{"compound": "Pca2₁ HfO2 with Lu on 12.5% and Nb on 12.5% of the cation sites", "system": "no applied stress, one SQS realization with cell contents Hf24Lu4Nb4O64", "method": "HSE06 on r2SCAN+rVV10 geometries", "remark": "not checked against measurements", "calculated band-gap energy (counting any defect levels) [eV]": 4.5}
{"compound": "(001)-oriented anatase TiO2/SnO2 superlattice", "system": "alternating 3 and 1 cation layers, stress-free, space group P-4m2", "method": "HSE06 on r2SCAN+rVV10 geometries", "remark": "not checked against measurements", "calculated band-gap energy [eV]": 3.7}
{"compound": "wurtzite GaN with Sc on 8.33% of the cation sites", "system": "(0001) film at +1% biaxial strain, one quasi-random Ga44Sc4N48 cell", "method": "r2SCAN+rVV10", "remark": "the same calculation in HSE06 missed its lab check", "calculated band-gap energy (counting any defect levels) [eV]": 2.4}
{"compound": "wurtzite Al0.67Sc0.33N with substitutional Mg on 12.5% of cations, charge-compensated by N vacancies on 4.17% of the N sublattice", "system": "no applied stress, one SQS realization with cell contents Al26Sc16Mg6N46", "method": "HSE06", "remark": "this method missed its lab check", "calculated band-gap energy (counting any defect levels) [eV]": 2.5}